Simulation summary

| compound | symmetry | case | functional | remark | result |
|---|---|---|---|---|---|
| gas-phase ligand-exchange reaction HfF4 + AlCl3 → HfClF3 + AlCl2F | - | - | ωB97M-V//ωB97X-D3(BJ) | not checked against measurements | enthalpy change from reactants to products at 298 K -1.9 kJ/mol; ΔG of reaction at 100 °C and 1 bar -9.3 kJ/mol; ΔG of reaction at 200 °C and 1 bar -11.2 kJ/mol; ΔG of reaction at 300 °C and 1 bar -13.1 kJ/mol; ΔG of reaction at 400 °C and 1 bar -15.0 kJ/mol |
| Al on Ru's site in amorphous Ru50Ta50 | - | mean over sites | RPBE on r2SCAN geometries | the same calculation in r2SCAN missed its lab check; a learned potential made the glass; only 1 site gave a value; sites were chosen for an easy hop of the host's atom | difference in vacancy-mediated diffusion activation energy from Ru self-diffusion, taken as barrier difference less vacancy binding energy -0.17 eV |
| non-crystalline In-Zn oxide of metal composition In:Zn = 1:3 | - | Zn atom (bonded to 4 O at 1.95 to 2.11 Å), defect-free, melt-quenched sample 1 | HSE06 on r2SCAN geometries | such values missed their lab check; a learned potential made the glass | ⁶⁷Zn quadrupolar coupling constant C_Q 16.7 MHz |
| Al$_{2}$O$_{3}$ | R$\bar{3}$c | corundum structure, uniaxial strain perpendicular to (11$\bar{2}$0), in-plane lattice parameters fixed | r2SCAN | not checked against measurements; in r2SCAN an instability sets in before the peak | σ$_{ideal}$ (uniaxial strain, first true-stress peak) 42.7 GPa; engineering strain at the peak of the tensile stress–strain curve 15 %; ideal strength divided by the uniaxial-strain modulus 0.084 |
| ring-closed CCCCHCHCH adsorbed on the aluminum-terminated (100) face of RuAl | - | - | optB88-vdW//rev-vdW-DF2 | the same calculation in rev-vdW-DF2 missed its lab check | formation energy relative to CH$_{4}$(g) and H$_{2}$(g) 7.32 eV |
| dissociation of an isolated PH$_{2}$I molecule into PHI and H⁻ upon capture of a free electron | - | - | B2GP-PLYP-D3(BJ)//ωB97X-D3(BJ) | not checked against measurements | 0 K thermochemical threshold energy 2.65 eV |
| InN | P6$_{3}$mc | Sb substituting for In at the I2 intrinsic stacking fault on (0001), in the q = 0 charge state | r2SCAN | the charge may not stay on the guest | Q$_{Bader}$(Sb), site nearest the fault plane 2.23 e; d$_{min}$(Sb–X) at the site nearest the fault plane, X = any neighboring atom 2.032 Å; net atomic charge of Sb from Bader analysis, far from the fault 2.26 e; distance between Sb and its closest neighboring atom, far from the fault 2.029 Å; relaxation volume Ω$_{rel}$ in the bulk-like region distant from the fault 4.8 Å³ |
| β-Si$_{3}$N$_{4}$ | - | cadmium substitutional on silicon, total magnetic moment 1 μB for q = -1 and 0 μB for q = -2 | r2SCAN | from an extrapolated curve; such barriers missed their lab check, and real ones can be far lower | classical hole capture barrier at charge -2 from the configuration coordinate diagram 0.17 eV; E$_{b}$ (Marcus), hole capture, q = -2 0.05 eV |